Simulation summary

Ta2Al(101) surface (I4/mcm, #140) (9.9 Å thick film) was studied in DFT-r2SCAN, where its density of states within about 0.2 eV of the Fermi level equals 0.780 states/eV per atom.
Within DFT-r2SCAN, K3MgZn2As3O12 (C2, #5) is found to have an energy of mixing from KMgAsO4 and KZnAsO4 in the I-4 structure of 0.034 meV/atom.
A Zn_Y (q = 0) center in Y2Co3ZnGe4 (P-4m2, #115) (30-atom simulation cell) was studied in DFT-PBEsol, where its density of states within about 0.4 eV of the Fermi level equals 0.685 states/eV per atom, its spin polarisation near the Fermi level equals -7.47 %, its net spin moment of the cell equals 1.246 μB and its largest spin moment on one atom equals 0.526 μB.
Within optB88-vdW, LaTaGe(100) surface (P4/nmm, #129) (8.1 Å thick film) is found to have a density of states within about 0.2 eV of the Fermi level of 0.851 states/eV per atom.
An In_Al (q = 0) center in InGaAlN3 (P63mc, #186) (48-atom supercell, elemental reference states) was studied in PET-OMat-S (machine-learned potential), where its defect formation energy equals 2.91 eV.
A Va_Zr (q = 0) center in HfZrC (P3m1, #156) (27-atom supercell, elemental reference states) was studied in DFT (LDA) (remark: doubtful: it includes the strain energy of another functional's geometry), where its defect formation energy equals 5.08 eV.
Within WC, LaRuAsO (P4/nmm, #129) is found to have a density of states within about 0.4 eV of the Fermi level of 0.322 states/eV per atom.
Within DFT-r2SCAN, a Bi_Pt center in LT-TiPtGe (25% Bi doping) is found to have a lattice constant a of 6.193 Å, a mean distance from the doped site to its 8 nearest neighbours of 2.942 Å and a change in volume per atom of 12.94 %.
Within PET-MAD-S 1.6 (machine-learned potential), AuInBi (R-3m, #166) is found to have a shear modulus (Hill average) of 12.21 GPa, a Young's modulus (Hill average) of 34.27 GPa, a Poisson's ratio (Hill average) of 0.403, a longitudinal speed of sound in a polycrystal of 2.600 km/s, a transverse speed of sound in a polycrystal of 1.048 km/s and an elastic Debye temperature of 119.4 K.
Within r²SCAN+D3(BJ)-ATM, the (100) surface of Ca6IrAg5 (Cmmm) (7.6 Å film) (remark: doubtful) is found to have a density of states within about 0.2 eV of the Fermi level of 0.452 states/eV per atom.
Within DFT-HSE06, a N_Cr (q = 0) center in Z phase (NbCrN) (24-atom simulation cell) is found to have a density of states within about 0.4 eV of the Fermi level of 0.306 states/eV per atom.
A C_N center in Hf3ZrN (Pm-3m, #221) (1 out of 8) was studied in DFT-PBEsol, where its density of states within about 0.4 eV of the Fermi level equals 0.859 states/eV per atom.
Within DFT-r2SCAN, a neutral Pd vacancy (4-fold site) in Ca2RhPd3Ge4 (P-4m2) (40-atom cell) is found to have a density of states within about 0.4 eV of the Fermi level of 0.427 states/eV per atom.
In experiments on undoped Cu2CdGeSe4 (wurtz-stannite, Pmn21), the band gap is 1.2 eV (300 K, direct). A Br_Se center (site 3 of 3) in wurtzite-stannite copper cadmium germanium selenide (1 out of 16) was studied in DFT-r2SCAN, where its calculated widest gap near the Fermi level equals 0.356 eV and its calculated gap between filled and empty levels equals 0.000 eV.
In2Ga3P4As (Cm, #8) was studied in DFT-HSE06, where its calculated smallest direct gap equals 1.601 eV.
A Br_Se center (site 1 of 3) in La3CuSnSe7 (P63, #173) (1 out of 14) was studied in DFT-PBEsol (remark: doubtful: it relaxed to a cell whose proportions differ from the given one's by over 8%), where its net spin moment of the cell equals 0.496 μB and its largest spin moment on one atom equals 0.095 μB.